DFT results

Task: estimate the a mean-field microkinetic model on RPBE//rev-vdW-DF2 (worse than guessing on published processes) result for thermal atomic layer deposition of MoSi2 from MoO2Cl2 followed by SiH2I2 on the Si-terminated (112) surface of tetragonal MoSi2 (doses: 10 Pa for 2 s then 100 Pa for 10 s, with 5 s purges) (remark: this model missed its lab check; some by-products' volatility is assumed; saturation is unsure, as dense layers rebuild the surface; no growth of MoSi2, with solid SiO2 favoured; that may be false, as this functional puts deposition too far uphill; not yet steady).
Answer: net number of Mo atoms deposited per unit area per cycle at 100 °C 0.016 atoms/nm², net number of Si atoms deposited per unit area per cycle at 100 °C -0.0089 atoms/nm², net number of Mo atoms deposited per unit area per cycle at 200 °C 0.00 atoms/nm², net number of Si atoms deposited per unit area per cycle at 200 °C 0.00 atoms/nm², net number of Mo atoms deposited per unit area per cycle at 300 °C 0.00 atoms/nm² and net number of Si atoms deposited per unit area per cycle at 300 °C 0.00 atoms/nm²

Task: estimate the r²SCAN with HSE06 band edges result for a Cl interstitial (Cl_i) in zinc-blende cadmium sulphide (remark: a lower state may be missing).
Answer: (+1/-1) CTL above the VBM 1.30 eV and (+1/-1) CTL below the CBM 0.81 eV